We ran r²SCAN+rVV10 on POCl2F (#62) and found that its solid's zero-point energy above the free molecule's is 2 kJ/mol and its entropy of sublimation at 150 K and 1 bar is 176 J/(K mol).